Simulation summary

At the WC level, SnPbAgLiS₂Se₂ (P1, No. 1) (remark: doubtful: it includes the strain energy of another functional's geometry) shows a ΔE_mix vs. C2 Li₂PbSnS₂Se₂ and C2 Ag₂PbSnS₂Se₂ of 8.379 meV/atom.